Compound  Method  Surface energy [J/m²]  Mean surface stress [N/m]  Distance to a phase boundary [eV]  Segregation energy [eV]
P in Si(001) at +3.5% strain under Cl at Δμ = 0 eV  Ours   (r²SCAN)  0.380  0.253  1.00  -0.328